First-principles data

HSE06 hybrid DFT predicts that AgCu4Pa in F-43m, No. 216 has a calculated energy gap of 0.60 eV.

HSE06 hybrid DFT predicts that Nd2Sn2O7 in Fd-3m (remark: 4f levels left out) has a calculated energy gap of 4.45 eV. Experiment gives it a band gap of 3.5 eV (pyrochlore).

r2SCAN meta-GGA predicts that Mg5GaAl2 in Cmcm has a calculated energy gap of 0.00 eV.

HSE06 hybrid DFT gives NbZrO4 in Cmmm, No. 65 a calculated energy gap of 1.34 eV.

r2SCAN meta-GGA gives AlNi14Nb in P4/mmm, No. 123 a calculated energy gap of 0.00 eV.

r2SCAN meta-GGA predicts that Ba3Si23 in Pm-3n, No. 223 has a calculated energy gap of 0.00 eV.

r2SCAN meta-GGA gives Fe2Pt9Cu in P4/mmm a calculated energy gap of 0.00 eV.

HSE06 hybrid DFT predicts that MoCa2O5 in C2, No. 5 has a calculated energy gap of 4.41 eV.

r2SCAN+U gives RePaMnO6 in P-31c, No. 163 a calculated energy gap of 0.38 eV.

HSE06 hybrid DFT predicts that V2NiSe4 in C2/m, No. 12 has a calculated energy gap of 0.88 eV.

HSE06 hybrid DFT predicts that PbZrP2O8 in C2/m, No. 12 has a calculated energy gap of 5.73 eV.

r2SCAN meta-GGA predicts that AlAuAg2F6 in C2/m, No. 12 has a calculated energy gap of 1.80 eV.

HSE06 hybrid DFT gives Pd2Ni2ZrHf2Sb4 in Pm, No. 6 a calculated energy gap of 0.00 eV.

r2SCAN+rVV10 gives VS2 in R3m, No. 160 a calculated energy gap of 0.10 eV.

HSE06 hybrid DFT predicts that ZnIr2S4 in Fd-3m has a calculated energy gap of 2.13 eV.

HSE06 hybrid DFT predicts that Na14Mn2O9 in P-3 has a calculated energy gap of 1.97 eV.